DFT results

compound	space group	system	functional	remark	result	measured
WMo3S8	Imm2	-	r²SCAN+rVV10	doubtful: it includes the strain energy of another functional's geometry	energy of formation -1.03 eV/atom	-
fluorite-type nickel disilicide	-	-	DFT (PBE)	-	density of states within about 0.2 eV of the Fermi level 0.291 states/eV per atom; mean Fermi velocity 6.647 10⁵ m/s	-
tetragonal S2Se2TeZn5	I-4m2	-	SCAN	doubtful	hole mass (harmonic mean over directions) 0.338 m_e	-
Ta2MoReS8	Cm	+2.4% biaxial strain in the (100) plane	PBE+D3(BJ)	-	energy relative to the unstrained cell 15.45 meV/atom; mean in-plane stress, positive in tension 5.877 GPa	-
Sc2InGaO6	P-3m1	+1% biaxial strain in the (0001) plane	r²SCAN0	-	computed band gap 4.70 eV	-
CsKAgInCl6	P42/mmc	-	WC	doubtful	hole mass (harmonic mean over directions) 0.648 m_e	-
HfPtSe4	P2/m	-	optB88-vdW	doubtful: it includes the strain energy of another functional's geometry	energy of formation -0.79 eV/atom	-
anatase-type SnO2	I41/amd	-	HSE06@PBE	-	computed smallest direct gap 3.726 eV	SnO2 (P42/mnm): band gap 3.5 eV (approximate)